crystal, symmetry, method, crystallographic density Dx [g/cm^3], nearest-neighbor distance averaged over all atoms [Å], cell length a [Å], lattice parameter b [Å], c-axis length [Å], average nearest-neighbor distance at the 4-coordinate Zr site [Å]
orthorhombic Zr3WC4, Amm2, r²SCAN, 6.799, 2.069, 3.516, 7.027, 9.994, 2.207